crystal & system & method & remark & result \\
\hline
the reaction MoOF4* → MoOF3* + F* on Mo(110) precovered with 10.7 F per nm² & 1.12 nm² cell & harmonic transition-state theory on rev-vdW-DF2 & this method missed its lab check on clean surfaces' barriers; the layer rearranges into a higher form than its reference, and a lower one may exist; an adsorbed state may be short-lived; the layer has a lower arrangement that the search missed; may be too fast, as any rise to the separated fragments isn't counted & log10 of the forward rate constant in s⁻¹ (200 °C) 11.1; log10 of the forward rate constant in s⁻¹ (300 °C) 11.4; log10 of the forward rate constant in s⁻¹ (400 °C) 11.6 \\
the reaction CH3CH2OH* → CH3CHOH* + H* on Ru(0001) precovered with 2.9 CH2CHCH2 per nm² & 1.02 nm² cell & harmonic transition-state theory on optB88-vdW//rev-vdW-DF2 & the same calculation in rev-vdW-DF2 missed its lab check on clean surfaces' barriers & log10 of the forward rate constant in s⁻¹ (200 °C) 3.3; log10 of the forward rate constant in s⁻¹ (300 °C) 4.9; log10 of the forward rate constant in s⁻¹ (400 °C) 5.9; log10 of the backward rate constant in s⁻¹ (300 °C, per site at unit coverages) 4.6 \\